Simulation summary

We ran r2SCAN on the (01-12) face of rhombohedral Bi$_3$O$_3$S [R-3, No. 148] and found that its surface energy is 0.20 J m⁻².

We ran r2SCAN+U on the (101) surface of BaMo3O10 [P21/c] and found that its surface energy is 0.35 J m⁻².

When the (0 2 1) face of monoclinic Rb$_4$P$_2$Se$_9$ [C2/c, No. 15] is calculated with r2SCAN+rVV10, the surface energy is 0.26 J m⁻².

When the (105) surface of Zr2Ni [I4/mmm] is calculated with r2SCAN, the surface energy is 1.88 J m⁻².

We ran r2SCAN+rVV10 on the (0 1 0) face of orthorhombic LiBiSnTe$_3$ [Imm2, No. 44] and found that its surface energy is 0.33 J m⁻².

We ran r2SCAN on the (2 1 0) face of orthorhombic ScNbSi [Pnma, No. 62] and found that its surface energy is 1.70 J m⁻².

We ran r2SCAN+rVV10 on the (2 1 1) face of B3 CaSe and found that its surface energy is 0.65 J m⁻².

When the (51-2) surface of CuBeGaSe3 [Cm] is calculated with r2SCAN, the surface energy is 0.46 J m⁻².

When the (1 0 1) face of orthorhombic Ra$_2$Ge [Pnma, No. 62] is calculated with r2SCAN, the surface energy is 0.50 J m⁻².

We ran r2SCAN+rVV10 on the (1 0 0) face of tetragonal NaSr$_2$NdTi$_4$O$_{12}$ [P-42m, No. 111] and found that its surface energy is 1.45 J m⁻².

We ran r2SCAN on the (0 0 1) face of orthorhombic Li$_2$SrBr$_4$ [Pnma, No. 62] and found that its surface energy is 0.16 J m⁻².

When the (0 1 0) face of orthorhombic Mn$_2$Ni$_5$Ge [Pbam, No. 55] is calculated with r2SCAN, the surface energy is 1.94 J m⁻².

We ran r2SCAN+rVV10 on the (0 1 0) face of orthorhombic TlIn$_2$GaTe$_4$ [I222, No. 23] and found that its surface energy is 0.31 J m⁻².

When the (1 0 1) face of tetragonal ZnInGaSe$_4$ [I-4, No. 82] is calculated with r2SCAN (remark: may be polar), the surface energy is 0.46 J m⁻².

When the (2 0 1) face of monoclinic Er$_2$Te$_4$O$_{11}$ [C2/c, No. 15] is calculated with r2SCAN, the surface energy is 0.48 J m⁻².

We ran r2SCAN on the (2 1 0) face of Suzuki-type Na$_6$MgCl$_8$ and found that its surface energy is 0.29 J m⁻².

When the (0 0 1) face of monoclinic Sr$_3$Mg$_7$Ga$_4$ [C2/m, No. 12] is calculated with r2SCAN, the surface energy is 0.73 J m⁻².

We ran r2SCAN+rVV10 on the (1 1 -2) face of monoclinic Ag$_2$HgSiTe$_3$S [Cm, No. 8] and found that its surface energy is 0.39 J m⁻².

We ran r2SCAN+rVV10 on the (1 0 2) face of monoclinic PtTeI$_2$ [P2$_1$/m, No. 11] and found that its surface energy is 0.30 J m⁻².

When the (0001) face of rhombohedral LiGe$_3$SbTe$_5$ [R3m, No. 160] is calculated with r2SCAN, the surface energy is 0.28 J m⁻².

We ran r2SCAN on the (0 3 1) face of orthorhombic Nb$_{13}$Pd$_3$ [Amm2, No. 38] and found that its surface energy is 2.34 J m⁻².

When the (1 2 1) face of orthorhombic ordered Au$_2$Se$_{2.5}$S$_{0.5}$ [Pmmn, No. 59] is calculated with r2SCAN (remark: perhaps lowered by a distortion), the surface energy is 0.12 J m⁻².

When the (010) surface of La3AgO [Cmcm] is calculated with r2SCAN+rVV10, the surface energy is 0.93 J m⁻².

We ran r2SCAN+rVV10 on the (10-11) face of trigonal AgAlS$_2$ [P3m1, No. 156] (remark: perhaps lowered by a distortion) and found that its surface energy is 0.60 J m⁻².